{"formula": "hexagonal molybdenum phosphide", "sg": "P-6m2", "case": "Nb solute, rich limits from the elemental reference phases or the onset of spontaneous vacancy formation, neglecting secondary compound phases", "xc": "PBEsol on r2SCAN geometries", "remark": "the same calculation in r2SCAN missed its lab check; this route is in doubt", "Mo-rich equilibrium activation enthalpy of diffusion via V_Mo, with its most stable site as the zero of energy [eV]": 6.60, "equilibrium activation energy Q for diffusion via Mo vacancies in the P-rich limit, measured from its lowest-energy site [eV]": 5.08}